Computed values

A-type NiSi2 contact on silicon doped to 3 × 10²⁰ cm⁻³
functional: VASP (PBE)
electron barrier height: 0.312 eV
depth of EF in the slab's own bands: 0.00 eV
log₁₀(p-type contact resistivity ρc): -8.88 Ω cm²